| formula | space group | method | remark | result |
|---|---|---|---|---|
| VTa3Sr4O12 | Im-3m | r2SCAN+U | - | tantalum site moment -0.06 Bohr magnetons; vanadium site moment 1.91 Bohr magnetons |
| V3Ga2O8 | C2/c | r2SCAN+U | - | band gap pressure coefficient -17.6 meV/GPa; calculated dE_g/d ln V 2.97 eV; calculated change in the smallest direct energy gap per unit volumetric strain 1.69 eV; logarithmic derivative of the magnetic moment with respect to volume 0.31; bulk modulus of elasticity 169 GPa |
| Sm2NdK3Te6 | C2/m | r2SCAN+rVV10 | - | electron effective mass 0.48 m_0 |
| VAg6F12 | R-3 | HSE06 hybrid DFT | HSE06 closes the semilocal gap, though in our runs on magnetic salts it nearly always widened so narrow a gap, so its electrons may have settled in another state | maximum absolute local magnetic moment on V (atomic-sphere integration) 0.73 Bohr magnetons; maximum absolute local magnetic moment on Ag (atomic-sphere integration) 0.24 Bohr magnetons; maximum absolute local magnetic moment on F (atomic-sphere integration) 0.10 Bohr magnetons |
| C14H40N12O12Pt2 | P-1 | r2SCAN+rVV10 | - | average net Bader charge per Pt atom 0.69 e; average net Bader charge per C atom 0.22 e; average net Bader charge per O atom -0.59 e; average net Bader charge per N atom -0.42 e; average net Bader charge per H atom 0.19 e |
| HgTcO4F | C2/m | r2SCAN+rVV10 shifted to the HSE06 gap | - | refractive index in the long-wavelength limit 1.98; ε∞ 3.92; refractive index n (λ = 589 nm) 2.05; double refraction at long wavelengths 0.061; Δn(589 nm) 0.070; Vd 19 |
| Ca6PN2Br3 | C2/m | r2SCAN meta-GGA | - | Ca–N nearest-neighbor distance 2.49 Å; Ca–P nearest-neighbor distance 2.76 Å; Ca–Br nearest-neighbor distance 2.99 Å |
| CrLi4GeO6 | C2 | r2SCAN+U | - | volume 8.4 Å³ per atom |